LAK ΔSCF on r²SCAN geometries predicts that a Zn atom (neighbours O at 1.93, 2.01 and 2.11 Å; H at 1.78 Å; nearest metal Ga at 2.79 Å; 1.66 Å from the defect) at an O vacancy holding one H (charge -1; as H on metal; the missing O was bonded to 2 In, 1 Ga and 1 Zn; nearest metals Zn at 1.7 Å, Ga at 1.7 Å, In at 2.0 Å, In at 2.3 Å and Zn at 3.2 Å) in InGaZnO4 quenched into the amorphous state at 3 K ps⁻¹ (remark: not checked against measurements; a learned potential made the glass; it may ionize in a larger cell; metals trap two of the electrons, and in HSE06 such forms are almost never as stable as charge +1; without the cell's charged background, about 0.2 eV higher per unit of positive charge) has a Zn 2p chemical shift in binding energy, referenced to the average of all Zn sites in the defect-free film of 0.02 eV.